With PET-OMat-S (machine-learned potential), we obtain for tetragonal Pb2FeNbO6 (space group P4/mmm, No. 123) (ε_biax = -1.5% in the (100) plane) a V/N of 13.1 A^3/atom.
With r2SCAN+D3(BJ), we obtain for trigonal Sn2SSe3 (space group P-3m1, No. 164) a V/N of 25.4 A^3/atom.
Calculations on tetragonal NdPd2Si2 (space group I4/mmm, No. 139) (ε_biax = +2.4% in the (001) plane) with PBEsol yield a perpendicular strain ε⊥ along the (001) normal of -2.861 %.
With GW (G0W0 from PBEsol), we obtain for AlB3N3P (space group Pmm2) a calculated bandgap energy of 2.35 eV.
Calculations on rhombohedral In5P3As2 (space group R3m, No. 160) with PBEsol yield a formation energy of -0.19 eV per atom.
Calculations on CsCl-type cesium hydride ([110], [001] shear strain component = +1.5%) with r²SCAN (remark: doubtful) yield an average electron effective mass of 0.39 m0.
With MACE-MPA-0 (machine-learned potential), we obtain for TaTiGe2 (space group Immm) a formation energy of -0.29 eV per atom.
Calculations on triclinic Zn4SnGeSi2N8 (space group P1, No. 1) (ε_biax = -3% in the (001) plane) with PET-OMat-S (machine-learned potential) yield an elastic strain energy of 21.51 meV atom⁻¹ and a mean biaxial stress (tension positive) of -9.917 GPa.